Simulation summary

DFT (r2SCAN) run on ScMgZn₂ (Fm-3m) finished: partial DOS of Sc 3d states at E_F per eV and Sc atom = 0.68, partial DOS of Zn 3d states at E_F per eV and Zn atom = 0.007
DFT (r2SCAN) run on ScTiCo (P4/nmm) finished: reflectance dip wavelength = 520 nm, reflectance at the dip = 41 %
DFT (r2SCAN) run on TiIrGa₂ (Cmcm) finished: minimum iridium–gallium bond distance d_min = 2.49 Å, minimum titanium–iridium bond distance d_min = 2.65 Å
r2SCAN+U run on MgTi₃O₆ (R-3) finished: conduction-band effective mass parallel to the ab plane = 8.0 m_e, electron effective mass along the c axis = 2.5 m_e
DFT (r2SCAN) run on ZrPtAuZn (F-43m) finished: avg. Bader charge (Zr) = 1.85 e, avg. Bader charge (Pt) = -1.30 e, avg. Bader charge (Au) = -0.98 e, avg. Bader charge (Zn) = 0.43 e
r2SCAN+rVV10 run on Bi₅O₇F (P-1) finished: m_dh* = 4.2 m_e, effective valence band density of states (300 K) = 2.1e+20 cm⁻³, energy separation between the two highest valence bands = 0.02 eV
DFT (r2SCAN) run on Ca₃Ag₂Ga₂ (Pbcm) finished: ω_p = 2.04 eV, √⟨v_F²⟩ = 2.89 ×10⁵ m/s, resistivity–mean free path product (ρλ) = 36.6 ×10⁻¹⁶ Ω m², lowest free-carrier plasma energy = 1.72 eV, largest principal plasma frequency = 2.28 eV, ρλ product along the best axis = 31.3 ×10⁻¹⁶ Ω m²
r2SCAN+U run on CsK₂WF₆ (P2₁/c) finished: avg. Bader vol. (Cs) = 36.5 Å^3, avg. Bader vol. (K) = 19.9 Å^3, avg. Bader vol. (W) = 14.6 Å^3, avg. Bader vol. (F) = 16.8 Å^3